Computed values

bct Sn (I4/mmm)
functional: rSCAN
calculated band-gap energy: 0.00 eV
measured: Sn (α, Fd-3m): band gap 0.0 eV (0 K)

ordered W0.25Mo0.75O3, 2D form, +2% uniaxial strain in its plane, at right angles to a shortest lattice vector
functional: PET-OMat-S (machine-learned potential)
energy relative to the unstrained structure: 4.107 meV/atom
uniaxial stress as force per unit width (positive for tension): 3.665 N/m

Pb2ZrTiO6 (Amm2), -1% uniaxial strain along [100]
functional: SevenNet-l3i5 (machine-learned potential)
energy relative to the unstrained structure: 0.420 meV/atom
uniaxial stress σ (positive in tension): -0.908 GPa

NbTi2CN2 (Imm2)
functional: PET-MAD-S 1.6 (machine-learned potential)
atomic volume: 10.2 Å3/atom